Computed values

half-Heusler MnNiSb (space group F-43m) by vdW-DF-cx => calculated bandgap energy 0.00 eV [measured: band gap 0 eV (C1_b half-Heusler, metallic, no gap)]